{"compound": "monoclinic Ta₄W₃Mo₄ intermetallic", "space_group": "C2/m, no. 12", "system": "neutral tantalum-on-molybdenum antisite (Ta_Mo) (next to 3 Mo, 2 Ta and 3 W), periodic cell with 44 atoms", "method": "HSE06", "N(E) within ~0.4 eV of EF [states/eV per atom]": 0.475}
{"compound": "9R-BaRuO3", "space_group": "R-3m", "system": "Se substituting for Ru (site 1 of 2), 1 in 6", "method": "PBEsol", "N(E) within ~0.4 eV of EF [states/eV per atom]": 0.559}
{"compound": "Mg5AgIn4", "space_group": "P4/mmm", "system": "neutral In vacancy (site 2 of 2), 40-atom cell", "method": "PBEsol", "N(E) within ~0.4 eV of EF [states/eV per atom]": 0.367}
{"compound": "tetragonal AlZrSe (aluminum zirconium selenide)", "space_group": "P4/nmm, no. 129", "method": "r²SCAN", "N(E) within ~0.4 eV of EF [states/eV per atom]": 0.667}
{"compound": "trigonal Mg₆IrBi₂ intermetallic", "space_group": "P31m, no. 157", "system": "neutral magnesium vacancy (V_Mg) (8-fold site), periodic cell with 27 atoms", "method": "r²SCAN", "N(E) within ~0.4 eV of EF [states/eV per atom]": 0.299}
{"compound": "monoclinic Pd₄Ag₂Cu₃ intermetallic", "space_group": "C2/m, no. 12", "method": "r2SCAN+SOC", "N(E) within ~0.4 eV of EF [states/eV per atom]": 0.485}
{"compound": "tetragonal Ru₂CuAl₃ intermetallic", "space_group": "P4/nmm, no. 129", "method": "r2SCAN+SOC", "N(E) within ~0.4 eV of EF [states/eV per atom]": 0.315}
{"compound": "Ba2CuZn3Sn4", "space_group": "C222", "method": "HSE06", "N(E) within ~0.4 eV of EF [states/eV per atom]": 0.273}